## TaIr in Pnma
DFT-r2SCAN results
computed band-gap energy: 0.00 eV

## Ba3HfTi2O9 in P-3m1
DFT-r2SCAN results
computed band-gap energy: 2.59 eV